Computed values

hafnium diselenide [P2$_1$/c, no. 14], +1% (100) biaxial strain / r²SCAN (remark: doubtful) / mean electronic dielectric constant ε$_∞$: 11.38 / long-wavelength refractive index n$_∞$ averaged over polarisation directions: 3.373 [lab value: unstrained HfSe2 (P-3m1): electronic permittivity 8.05 (in the basal plane, infrared reflectivity), refractive index 2.84]